Within DFT (r2SCAN), ordered Ge0.5Si0.5O2 (100) (Cmmm, orthorhombic) (12.3 Å film) (remark: doubtful: it includes the strain energy of another functional's geometry) is found to have a surface energy of 1.4 J/m2. NbNO (110) (I41md, tetragonal) (7.0 Å film) was studied in PET-MAD-S 1.6+D3(BJ) (machine-learned potential), where its surface energy equals 1.7 J/m2. The (110) surface of BeTe (F-43m) (6.0 Å film) was studied in DFT (PBEsol), where its surface energy equals 0.6 J/m2. The (110) surface plane of TaRu2Al intermetallic (P4/mmm, tetragonal) (4.4 Å film) was studied in DFT (PBE) (remark: doubtful: it includes the strain energy of another functional's geometry), where its surface energy equals 2.3 J/m2.